Simulation summary

| Formula | System | Method | Remark | Increase in s-electron count within the atomic sphere relative to the same atom without the defect |
|---|---|---|---|---|
| reduced-density amorphous InGaZnO<sub>4</sub> (ρ = 5.53 g cm⁻³) | In atom (with a share of the trapped electrons; neighbours O at 2.12, 2.26, 2.29 and 2.48 Å; nearest metal In at 2.89 Å; 1.85 Å from the defect) at an O vacancy (charge 0; the missing O was bonded to 2 In and 1 Ga; nearest metals In at 1.9 Å, In at 2.0 Å, Ga at 2.9 Å, Zn at 3.9 Å and Zn at 4.0 Å) | r2SCAN meta-GGA | a learned potential made the glass | 0.15 |